Calculated properties

| Formula | Space group | Functional | Result |
|---|---|---|---|
| LaMg2 | P6/mmm | r2SCAN meta-GGA | average La Bader charge 0.49 e; average Mg Bader charge -0.25 e |
| ZrNbW6 | No. 123 | r2SCAN meta-GGA | Nb–W nearest-neighbor distance 2.77 Å; closest W–W contact distance 2.77 Å; Zr–W nearest-neighbor distance 2.80 Å |
| Tl2HgPdF6 | No. 225 | r2SCAN meta-GGA | magnetic moment 0.00 Bohr magnetons per atom |
| Cs2KLiSe2 | No. 72 | r2SCAN+rVV10 | energy above the ground-state hull 45 meV atom⁻¹; E_coh per atom 2.91 eV atom⁻¹; D_calc 3.87 g/cm^3 |
| Mg30NiTiO32 | P4/mmm | r2SCAN+U | energy above the ground-state hull 49 meV atom⁻¹; D_calc 3.73 g/cm^3 |
| ordered BaSn1.5Ge0.5 | No. 25 | r2SCAN meta-GGA | E_form -0.58 eV atom⁻¹ |
| KSrFeAmO6 | No. 216 | r2SCAN+U | VBM offset between the two spin channels 0.49 eV; opposite-spin conduction band edge above the CBM 1.56 eV |
| InRh4S8 | F-43m | r2SCAN meta-GGA | ε2^inter(3 eV) 12; ε2^inter(5 eV) 6.1 |